First-principles data

When the barium europium ruthenium oxide Ba₂EuRuO₆ in #12 is calculated with r²SCAN, the largest local spin moment inside an integration sphere is 5.91 μ_B.
We ran r²SCAN on intermetallic Sc₂PdPtGa₄ in #38 and found that its stiffness coefficient c44 is 42.5 GPa, its stiffness coefficient c55 is 71.0 GPa and its stiffness coefficient c66 is 86.1 GPa.
When Ba2Pt3CuGa4 in P-4m2 is calculated with r²SCAN, the interband contribution to ε_2 at 0.5 eV is 73, the interband contribution to ε_2 at 0.75 eV is 53, the interband contribution to ε_2 at 1 eV is 32, the interband contribution to ε_2 at 1.25 eV is 23, the interband contribution to ε_2 at 1.5 eV is 23 and the interband contribution to ε_2 at 2 eV is 15.
When La₃SbO₇ in #63 is calculated with r²SCAN, the stiffness coefficient c44 is 89.5 GPa, the stiffness coefficient c55 is 68.0 GPa and the stiffness coefficient c66 is 69.2 GPa.
When LiHC₂O₂ in #2 is calculated with r2SCAN shifted to the HSE06 gap, the RI at 589 nm (vibration direction 24° from a) is 1.51, the real part of the refractive index at 589 nm with the electric field 32° off the b axis is 1.69 and the principal refractive index at 589 nm (axis inclined 49° to c) is 1.96.
When intermetallic Y₃Sn₂ in #127 is calculated with r²SCAN, the Sn-site V_zz is 14.9 ×10²¹ V/m² and the asymmetry parameter of the electric field gradient at Sn is 0.21.
When the silver mercury rhodium fluoride AgHg₂RhF₈ in #10 is calculated with r2SCAN+rVV10, the 4d orbital population per Ag atom (occupied states) is 9.9, the band center ε_4d − E_VBM of occupied Ag states is -0.94 eV, the 5d orbital population per Hg atom (occupied states) is 9.9, the band center ε_5d − E_VBM of occupied Hg states is -5.48 eV, the 4d orbital population per Rh atom (occupied states) is 7.0 and the band center ε_4d − E_VBM of occupied Rh states is -2.12 eV.
We ran r²SCAN on intermetallic Y₃PdCu₃ in #44 and found that its computed band-gap energy is 0.00 eV.